We ran DFT-HSE06 on Sc2ZrN3 (Immm) and found that its bulk modulus is 237 GPa.